C (Fd-3m), substitutional Au, charge 0, spin 3/2, about Td symmetry, nucleus: C with 4 C at 1.54 to 1.56 Å, 2.96 Å from the atom with the most spin, mean of 12 alike
functional: DD-PBE0 on HSE06 geometries
A_iso(¹³C): 4.01 MHz
¹³C anisotropic hyperfine parameter b (A∥ = a + 2b): -0.40 MHz
spin-up minus spin-down electron count in the atom's Voronoi cell: 0.017 electrons